Simulation summary

wurtzite gallium nitride [P6<sub>3</sub>mc, no. 186], interstitial boron atom (B<sub>i</sub>), q = +1 | HSE06 | on-site force constant of B (softest direction) 4.0 eV/Å² | on-site force constant of B (intermediate direction) 4.0 eV/Å² | on-site force constant of B (stiffest direction) 88.0 eV/Å²